GdO2 in C2/m was studied in HSE, where its electronic contribution to the dielectric constant equals 3.83, its refractive index (RI) equals 1.96, its birefringence δ equals 0.099, its R (below Eg) equals 0.105 and its electronic polarisability equals 4.68 Å³ per formula unit.